{"compound": "slab model of the tetragonal HfO2 (101) surface (P42/nmc, free-standing, 5 cation layers)", "system": "indexed on a 3.6 × 3.6 × 5.2 Å cell, with 5 H2O taken up on each face per 45 Å² cell", "method": "one-shot HSE06 on r²SCAN+rVV10 orbitals and geometries", "remark": "not checked against measurements; it may have no barrier to the lower form; only metastable", "energy relative to the bulk monoclinic (P21/c) phase and free H2O at 0 K [meV per cation]": 49.8}